{"formula": "intermetallic Nb4RhPt3", "sg": "P4/mmm", "case": "Zr substituting for Nb (ZrNb) (next to 4 Nb and 8 Pt), 1 in 16", "xc": "DFT-r2SCAN", "average DOS within approximately ±0.4 eV of the Fermi level [states/eV per atom]": 0.660}
{"formula": "titanium platinum telluride (TiPt3Te8)", "sg": "P-3m1", "case": "neutral missing Te atom (VTe) (site 1 of 4), 36-atom cell", "xc": "r²SCAN+D3(BJ)", "average DOS within approximately ±0.4 eV of the Fermi level [states/eV per atom]": 0.470}
{"formula": "trivanadium tetrasulfide", "sg": "P6_3/m", "case": "Bi substituting for vanadium (Bi_V), 1 in 12", "xc": "DFT-HSE06", "remark": "doubtful: the cell isn't fully relaxed", "average DOS within approximately ±0.4 eV of the Fermi level [states/eV per atom]": 0.149}
{"formula": "BaCaAg2Zn2", "sg": "C2/m", "case": "Sr substituting for Ca, 1 in 4", "xc": "HSE12s", "average DOS within approximately ±0.4 eV of the Fermi level [states/eV per atom]": 0.595}